{"compound": "reaction Hf(HN(CH3)2)Cp(NH)* → HfCp(NH)* + HN(CH3)2* on Hf/N-terminated HfN(100)", "method": "rev-vdW-DF2", "remark": "this method puts whole depositions too far uphill", "reaction energy with each species adsorbed separately [eV]": -0.65}
{"compound": "B1-phase Al0.67Sc0.33N with Mg occupying 4.17% and Hf occupying 4.17% of cation sites", "system": "σ = 0, single SQS configuration, Al28Sc16Hf2Mg2N48", "method": "LDA", "remark": "not checked against measurements", "a-axis length [angstrom]": 4.211}